Within r²SCAN+rVV10, for its lowest face, SrNi4Sn2 [I4/mcm] is found to have a surface energy of 1.33 J/m² and a work function of 3.93 eV.
D023 HfAl3 [I4/mmm] was studied in rev-vdW-DF2, for its lowest face, where its surface energy equals 1.57 J/m² and its work function equals 4.46 eV.
CdI2-type zirconium(IV) selenide was studied in vdW-DF3-opt2, for its lowest face, where its surface energy equals 0.18 J/m² and its ionisation energy of the face equals 5.71 eV.